We ran GGA-PBEsol on the (11-20) surface of K-Mg-Cd-Sn compound K4MgCdSn2 [P-6m2, hexagonal] (10.4 Å thick film) and found that its surface formation energy is 0.35 J/m^2.

When the (10-10) surface of Nb2RuCo3 [P63/mmc] (8.2 Å film) is calculated with HSE06 hybrid DFT (remark: doubtful), the E_vac − E_F is 4.00 eV.

When Zn replacing Ga (ZnGa) (site 3 of 3) in Y-Cu-Ga compound YCu6Ga6 [C2/m, monoclinic] (sublattice concentration 1/12) is calculated with GGA-PBEsol, the energy of substitution is 0.18 eV.

When Re substituting for Ca in titanite-type CaGe2O5 [C2/c] (25% Re) is calculated with HSE06 hybrid DFT (remark: doubtful: the result may have an error that comes from the set-up or the analysis), the highest spin magnetic moment among all atomic sites is 1.803 μB.